DFT results

Formula & Symmetry & Functional & Result & experiment \\
\hline
VNaO3 & C2/c, monoclinic & r2SCAN+rVV10 & density ρ 3.53 g cm⁻³; cohesive energy 5.31 eV/atom & VNaO3 (β, metamunirite, Pnma): density = 2.877 g/cm³ (synthetic, specific gravity) \\
Co2ThSi2 & I4/mmm, tetragonal & r2SCAN & E_form -0.74 eV/atom & - \\
Ag2RaGeS4 & I-42m, tetragonal & r2SCAN & ε_∞ (r2SCAN) 5.89 & - \\
La2Be2O5 & Ima2 & r2SCAN & density ρ 6.13 g cm⁻³; energy relative to competing phases 164 meV/atom; cohesive energy 6.50 eV/atom & La2Be2O5 (monoclinic, C2/c): density = 6.061 g/cm³ (single crystal) \\
KTe & P63/mmc & r2SCAN & E_form -1.02 eV/atom & - \\
Mn2InSbTe & I4mm & r2SCAN & density ρ 5.45 g cm⁻³; cohesive energy 3.00 eV/atom & - \\
Ti2Nb4HgSn & Pmmm & r2SCAN & mean atomic volume 18.2 A^3/atom & - \\
FeCu3Sr2Ba2O8 & P-4m2, tetragonal & r2SCAN & mean atomic volume 14.7 A^3/atom & - \\
As2Te2Se & Cm, monoclinic & HSE06 & calculated VBM–CBM gap 1.61 eV & As2Te2Se (amorphous): optical gap = 0.83 eV (298 K, photon energy where absorption coefficient is about 8 cm-1, optical transmission) \\
RhAsS & P2_13, cubic & r2SCAN+rVV10 & density ρ 7.18 g cm⁻³; energy relative to competing phases 7 meV/atom; cohesive energy 4.75 eV/atom & RhAsS (pyrite-type derivative): density = 7.22 g/cm³ (298 K, X-ray density) \\
CuAgCl4 & P2_1/c, monoclinic & rev-vdW-DF2 & density ρ 4.02 g cm⁻³; energy relative to competing phases 36 meV/atom & - \\
Sn4PtIrEu2 & Amm2, orthorhombic & r2SCAN & net magnetization 0.00 μB/atom & - \\
HgBi2Te4 & P-3m1, trigonal & r2SCAN+rVV10 & net magnetization 0.00 μB/atom & - \\
BeF2 & I-42d, tetragonal & r2SCAN & bulk modulus 12 GPa & BeF2 (amorphous): bulk modulus = 19 GPa (adiabatic) \\
SnPbO2 & Pmma, orthorhombic & r2SCAN+rVV10 & mean atomic volume 18.7 A^3/atom & - \\
svyatoslavite (Al2CaSi2O8) & - & DD-r2SCANH & difference between the lowest direct and fundamental band gaps (E_dir − E_g) in DD-r2SCANH 0.03 eV & - \\